tetragonal NiRu$_6$Al in P4/mmm, No. 123 by r²SCAN → density 10.85 g/cm³, mean distance to the nearest neighbour 2.607 Å, lattice constant a 3.688 Å, lattice constant c 7.788 Å, mean distance from the Ru site to its 12 nearest neighbours 2.657 Å